Computed values

interstitial O near the a-HfO$_2$/a-InGa$_3$Zn$_2$O$_8$ interface, a-InGa$_3$Zn$_2$O$_8$, 0.3 Å from interface 1, bonding 1 O + 2 Zn (charge +1) / 2 Hf + 2 Zn (charge -2); HSE06 (remark: one site in one model; not converged with the cell's size; this method missed its lab check); thermodynamic transition level ε(+1/0) relative to the valence band maximum of amorphous InGa$_3$Zn$_2$O$_8$ 1.77 eV; (+1/0) charge transition level below the CBM of amorphous InGa$_3$Zn$_2$O$_8$ 1.09 eV; thermodynamic transition level ε(+1/0) relative to the valence band maximum of amorphous HfO$_2$ 1.22 eV; (+1/0) charge transition level below the CBM of amorphous HfO$_2$ 4.34 eV
interstitial In near the interface of amorphous Al2O3 on amorphous InGa3Zn2O8, 2.8 Å into the amorphous InGa3Zn2O8 from interface 1, bonded to 6 O at charge +3, bonded to 1 Ga + 3 O at charge +1; TASK (remark: one site in one model; the glass itself may hold the carrier; includes a wider rearrangement of the stack; not converged with the cell's size; the same calculation in HSE06 missed its lab check); thermodynamic transition level ε(+3/+1) relative to the valence band maximum of amorphous InGa$_3$Zn$_2$O$_8$ 2.00 eV